When Zn on the Al site (Zn_Al) in tetragonal ScGaAlN3 (I4mm) (under -2% of biaxial strain in the (001) plane, 1 in 5) is calculated with GGA-PBEsol, the substitution energy is 3.74 eV.
When monoclinic Ge2Sb4SeTe7 (Cm) is calculated with r2SCAN+rVV10, the volume is 30.5 A^3/atom.